First-principles data

crystal & space group & case & method & remark & E_f [eV] \\
\hline
RuAl₂ & Fddd, No. 70 & neutral Oᵢ defect, in the ruthenium-rich limit, using a cell of 24 atoms & DFT-PBEsol & - & -0.51 \\
MnFePd₆ & Fm3̄m, No. 225 & neutral V_Fe defect, 32-atom host supercell, chemical potentials taken from the elemental phases & DFT-PBE & - & 1.64 \\
In₂GaP₃ & Imm2, No. 44 & neutral In_Ga defect, 30-atom host supercell, chemical potentials taken from the elemental phases & DFT (r2SCAN) & - & 0.29 \\
PdNiGe & P4/nmm, No. 129 & neutral Ni_Pd defect, 24-atom host supercell, chemical potentials taken from the elemental phases & PW91 & doubtful: it includes the strain energy of another functional's geometry & 0.50 \\
ordered Ge₀.₇₅Si₀.₂₅ & R3̄m, No. 166 & neutral Geᵢ defect, in the silicon-rich limit, using a cell of 32 atoms & DFT-PBEsol & - & 2.85 \\
HfZrGe2O8 & C2 & neutral O vacancy (site 2 of 2), 24-atom cell, from the pure elements & LAK & doubtful: it includes the strain energy of another functional's geometry & 4.39 \\
Al2S3 & R-3c & neutral Al vacancy, 40-atom cell, S-rich & PET-MAD-S 1.6 (machine-learned potential) & - & 2.49 \\
Sc2Ni2Sn & P4/mbm & neutral Sn-on-Ni antisite, 30-atom cell, from the pure elements & DFT-PBEsol & - & 0.47 \\
TaWMo4P6 & Pmm2 & neutral H interstitial, 24-atom cell, from the pure elements & vdW-DF-cx & doubtful: it includes the strain energy of another functional's geometry & 0.27 \\
Nb₂CN & R3̄m, No. 166 & neutral V_N defect, 28-atom host supercell, chemical potentials taken from the elemental phases & DFT (r2SCAN) & - & 1.71 \\
L12 Ag₃In & - & neutral Oᵢ defect, in the indium-rich limit, using a cell of 32 atoms & DFT (r2SCAN) & doubtful: it includes the strain energy of another functional's geometry & -1.08 \\
Sr₂NbTiO₆ & P4/mmm, No. 123 & neutral V_O defect (next to 1 Nb and 1 Ti), 30-atom host supercell, chemical potentials taken from the elemental phases & SevenNet-0 (machine-learned potential) & - & 5.55 \\
HfZrSi2O8 & I-4m2 & neutral Si vacancy (site 2 of 2), 36-atom cell, from the pure elements & DFT (LDA) & doubtful: it includes the strain energy of another functional's geometry & 15.90 \\
TiPtSi & Pnma, No. 62 & neutral V_Si defect, 24-atom host supercell, chemical potentials taken from the elemental phases & PET-OMat-S (machine-learned potential) & - & 2.47 \\
ordered Al₀.₇₅Ga₀.₂₅P & P4̄3m, No. 215 & neutral V_Ga defect, 32-atom host supercell, chemical potentials taken from the elemental phases & MACE-MPA-0 (machine-learned potential) & - & 3.07 \\
In₃Ga₃PAs₅ & R3, No. 146 & neutral As_Ga defect, 24-atom host supercell, chemical potentials taken from the elemental phases & PET-MAD-S 1.6 (machine-learned potential) & - & 1.95 \\
GaAl₂PAs₂ & P3m1, No. 156 & neutral Al_Ga defect, 24-atom host supercell, chemical potentials taken from the elemental phases & DFT-PBE & - & -0.29 \\
rhombohedral GeSe & R3m & neutral Ge vacancy, 32-atom cell, Ge-rich & MACE-MPA-0 (machine-learned potential) & - & 0.02 \\
MgZn₅O₆ & Cm, No. 8 & neutral Hᵢ defect, 24-atom host supercell, chemical potentials taken from the elemental phases & SevenNet-0 (machine-learned potential) & - & 1.35 \\
HfTiSi4 & Amm2 & neutral Si vacancy (site 3 of 4), 30-atom cell, from the pure elements & MACE-MPA-0 (machine-learned potential) & - & 1.85 \\
CoNiSi₂As₂ & R3m, No. 160 & neutral V_Si defect (next to 6 As, 3 Co and 1 Ni), 24-atom host supercell, chemical potentials taken from the elemental phases & DFT-PBE & - & 0.09 \\
ZrTiN₂O & Cc, No. 9 & neutral Ti_Zr defect, 30-atom host supercell, chemical potentials taken from the elemental phases & DFT (LDA) & doubtful: it includes the strain energy of another functional's geometry & 1.36 \\
ScTaMo₄ & F4̄3m, No. 216 & neutral V_Mo defect, 24-atom host supercell, chemical potentials taken from the elemental phases & DFT-PBE & - & 2.89 \\
NaSbO₂ & C2/c, No. 15 & neutral V_O defect, 32-atom host supercell, chemical potentials taken from the elemental phases & DFT (LDA) & doubtful: it includes the strain energy of another functional's geometry & 3.69 \\
Li₂TaNbO₆ & Amm2, No. 38 & neutral V_O defect (next to 2 Li and 1 Ta), 30-atom host supercell, chemical potentials taken from the elemental phases & DFT-PBEsol & doubtful: it includes the strain energy of another functional's geometry & 5.67 \\
ZrN & I4/mmm, No. 139 & neutral V_N defect, Zr-rich chemical potentials, 32 atoms per supercell, biaxial ε∥ = -0.75% in (001) & PET-MAD-S 1.6 (machine-learned potential) & - & -0.97 \\
TaSi₄C₅ & P3m1, No. 156 & neutral Oᵢ defect, 40-atom host supercell, chemical potentials taken from the elemental phases & MACE-MPA-0 (machine-learned potential) & - & -0.28 \\
Sn₂GeSiO₈ & Cmm2, No. 35 & neutral Liᵢ defect, 24-atom host supercell, chemical potentials taken from the elemental phases & DFT-PBE & - & -0.55 \\
ordered Si₀.₅Ge₀.₂₅Sn₀.₂₅ & P3m1, No. 156 & neutral Hᵢ defect, 36-atom host supercell, chemical potentials taken from the elemental phases & DFT (LDA) & doubtful: it includes the strain energy of another functional's geometry & 0.64 \\
MnCo₂Ni & Pmm2, No. 25 & neutral V_Co defect (next to 6 Co, 4 Mn and 2 Ni), 32-atom host supercell, chemical potentials taken from the elemental phases & DFT-PBE & - & 1.75 \\
LiAgTa2O6 & R3 & neutral Ta vacancy (site 2 of 2), 40-atom cell, from the pure elements & DFT-PBE & doubtful: it includes the strain energy of another functional's geometry & 12.95 \\
cubic SrTiO₃ & - & neutral V_Sr defect, 40-atom host supercell, chemical potentials taken from the elemental phases & MACE-MPA-0 (machine-learned potential) & - & 7.68 \\